{"formula": "heavily doped β-Ga2O3 (C2/m) in which Hf occupies 1.67% of the Ga positions (N_Hf = 6.3×10²⁰ cm⁻³)", "case": "periodic array of neutral dopants, site beside 6 O, at the undoped r2SCAN lattice, no spin-orbit coupling", "xc": "TASK on r²SCAN geometries", "remark": "the same calculation in HSE06 missed its lab check", "calculated band-gap change ΔEg for jellium electron doping of the pure host to the same carrier concentration [eV]": -0.024, "absorption-edge blueshift for the pristine host with as many added electrons and a uniform compensating background [eV]": 0.761, "optical effective mass of the undoped host with the same number of electrons added in a jellium background [m0]": 0.405, "bare plasma energy of the jellium-doped host at the same electron density [eV]": 1.47}
{"formula": "(110)-oriented SrTiO3/BaTiO3 perovskite superlattice", "case": "3 and 1 cation planes in turn, stress-free, space group Pm, pseudocubic axes a ≤ b", "xc": "PBEsol", "remark": "the same calculation in r2SCAN+rVV10 missed its lab check; functionals disagree on how polar it is; the cell is polar, so this may be a frozen ferroelectric's response; its symmetry isn't settled; omits the quantum motion that keeps real SrTiO3 non-polar", "polar soft-mode frequency ωSM along a [cm⁻¹]": 100, "ω_soft (E ∥ b) [cm⁻¹]": 100, "soft-mode frequency ωs in the c direction [cm⁻¹]": 79, "relative contribution of the soft mode to the lattice dielectric constant along a": 0.28, "Δε_soft/ε_ion along b": 0.28, "c-axis soft-mode contribution normalized to the c-axis ionic dielectric constant": 0.54}